Simulation summary

PBEsol gives α-AlH₃ (pressurized to 5 GPa) a compression modulus of 62 GPa. Measurements on AlH3 (R-3c) at ambient pressure find a bulk modulus of 40 GPa.
PET-OMAD-S (machine-learned potential) gives InGaN2 (P3m1) an E_form of -0.24 eV per atom.